Calculations on BF4Tl (I4_1/amd) with HSE06 yield a magnetic moment of 0.00 Bohr magnetons per atom.